RuSi (Pm-3m), under equibiaxial tensile strain in the (110) plane, relaxed along the normal
functional: r²SCAN
remark: not checked against measurements; run without spin, though a magnetic state lies lower at the highest stress; in r2SCAN an instability sets in before the peak
theoretical biaxial strength at the first true-stress peak: 25.5 GPa
engineering strain at the ideal biaxial strength: 12 %
ratio of theoretical strength to biaxial modulus (σ<sub>th</sub>/M): 0.060